crystal, case, method, remark, energy to move that O into the electrode [eV]
(001)-oriented polar orthorhombic ZrO2 (space group Pca2_1) between short-circuited (110)-oriented tungsten electrodes, "8 cation planes thick, bcc W strained to fit the film, abrupt single-domain model, polarization counted from cubic fluorite, polarized from bottom to top, with one O moved from the film's outermost layer into the electrode at the top interface, one per 80 Å², neutral cell", RPBE on r2SCAN+rVV10 geometries, the same calculation in r2SCAN+rVV10 missed its lab check, 3.28
polar Pca2_1 HfO2(001) slab between two RhAl(110) electrodes held at the same potential, "8 cation planes thick, CsCl-type RhAl strained to fit the film, abrupt single-domain model, polarization counted from cubic fluorite, polarized from bottom to top, with one O moved from the film's outermost layer into the electrode at the bottom interface, one per 79 Å², neutral cell", r2SCAN+rVV10, this method missed its lab check; an electrode reconstructed, 2.06
a shorted capacitor of polar (Pca21) HfO2 (001) between O-ended RuO2(100) electrodes, "8 cation planes thick, rutile RuO2 strained to fit the film, abrupt single-domain model, polarization counted from cubic fluorite, polarized from bottom to top, with one O moved from the film's outermost layer into the electrode at the top interface, one per 79 Å², neutral cell", LDA on r2SCAN+rVV10 geometries, the same calculation in r2SCAN+rVV10 missed its lab check; an electrode reconstructed; an energy is sensitive to spin, 5.40